First-principles data

Crystal, Symmetry, Case, Theory, Remark, Result
Sc4In3N7, Cm, "neutral N vacancy (site 7 of 7), 42-atom cell, from the pure elements", DFT (PBEsol), -, defect formation energy 2.36 eV
Cu3Au-type Ir3Hf, -, "point defect Ti_Hf, site fraction 1/8", LAK, -, DOS near EF (about ±0.4 eV) 0.640 states/eV per atom
ZnTe, P63mc, "neutral Zn vacancy (site 2 of 2), 32-atom cell, Te-rich", PET-OMat-S+D3(BJ) (machine-learned potential), -, defect formation energy 1.17 eV
Mg2SrN2, P-3m1, "(11-20) slab, thickness t = 5.5 Å", HSE06 hybrid DFT, -, computed minimum direct band gap 0.962 eV
CoCrSi2, P21, "(001) surface, 9.1 Å film", DFT (PBE), -, DOS near EF (about ±0.2 eV) 0.600 states/eV per atom; spin polarization P close to the Fermi level -30.21 %; maximum site-projected spin moment 2.606 μB
RbScO2, P63/mmc, "(11-20) surface, 6.6 Å film", r2SCAN meta-GGA, -, computed minimum direct band gap 2.896 eV
MoTiTe4, P-6m2, "point defect Sb_Te (next to 3 Mo), doped with 25% antimony and biaxially strained by +1.5% in the (0001) plane", LDA (VWN), -, DOS near EF (about ±0.4 eV) 0.842 states/eV per atom
GeSb2Se2Te2, R3m, "two-dimensional crystal, 2-layer", r2SCAN+rVV10, doubtful, WF 5.30 eV
ZnMgHg2Cd6Se10, P1, -, PET-OMat-S (machine-learned potential), -, V/N 29.1 A^3/atom
C54 TiGe2, Fddd, "(100) slab, thickness t = 6.3 Å", MS2, doubtful: it includes the strain energy of another functional's geometry, surface energy σ 1.88 J/m²
MoWSi4, -, "film, in (010) orientation,, approximately 8 Å in thickness, {001}-oriented in the parent tetragonal frame, arsenic in place of the outermost silicon", SCAN, -, computed band-gap energy 0.00 eV
Sn8CdAu, C222, "(010) slab, thickness t = 11.8 Å", DFT (PBEsol), -, surface energy σ 0.47 J/m²